| compound | space group | case | theory | result | experimental value |
|---|---|---|---|---|---|
| Ni2TeS2 | Pmma | - | r2SCAN+rVV10 | magnetization M 0.0 Bohr magnetons per atom | - |
| CsCr2OsO6 | P6322 | - | r2SCAN+U | crystallographic density D_x 5.26 g/cm³; energy relative to the most stable decomposition products 16 meV/atom | - |
| Cr3BeP2 | Pmc21 | - | r²SCAN | largest atomic magnetic moment 2.80 μ_B; volume magnetization μ_0M 0.00 T; abs(P(E_F)) 0.00 % | - |
| CaCu2Co2AuGe2O12 | Pnnn | - | HSE | magnetization M 0.1 Bohr magnetons per atom | - |
| WMoO5 | P-1 | - | r2SCAN+rVV10 | crystallographic density D_x 7.34 g/cm³; energy relative to the most stable decomposition products 15 meV/atom; cohesive energy E_c 6.33 eV per atom; DOS at the Fermi level 0.10 per eV per atom | - |
| V2Mo3N6 | P63/mcm | - | r²SCAN | crystallographic density D_x 7.11 g/cm³; energy relative to the most stable decomposition products -2 meV/atom; cohesive energy E_c 5.85 eV per atom | - |
| MnFeGeO4 | Pnma | - | r2SCAN+U+rVV10 | bulk elastic modulus 131 GPa | - |
| Ca2Pt2O5 | P21/m | - | r²SCAN | crystallographic density D_x 8.20 g/cm³; cohesive energy E_c 5.10 eV per atom | - |
| SrTiTeO5 | P-1 | - | r²SCAN | crystallographic density D_x 5.09 g/cm³; energy relative to the most stable decomposition products 50 meV/atom; cohesive energy E_c 5.40 eV per atom | - |
| Ru3Bi5 | P-1 | - | r2SCAN+rVV10 | cell volume per atom 28 Å³ per atom | - |
| vanadium(IV) oxide(M1) | - | spin-paired calculation | r2SCAN+U+rVV10 | heat of formation -2.4 eV per atom | V2O4 (P21/c): formation enthalpy = -342 kcal/mol (298 K) |
| Ba3InN3 | P21/m | - | r²SCAN | calculated band gap E_g 0.0 eV | - |
| VO(NO3)2 | P4/ncc | - | r2SCAN+U+rVV10 | crystallographic density D_x 2.46 g/cm³; energy relative to the most stable decomposition products 105 meV/atom | - |
| ScNbSe4 | P2/c | - | r2SCAN+rVV10 | calculated band gap E_g 0.3 eV | - |
| Cs5PtAu3 | P63/mmc | - | HSE | calculated band gap E_g 1.6 eV | - |
| B2SeS2 | C2/c | - | r2SCAN+rVV10 | heat of formation -0.4 eV per atom | - |